Simulation summary

According to LDA, cadmium stannate (C2/m) has a relative energy vs. the Pbam polymorph of 86.90 meV atom⁻¹.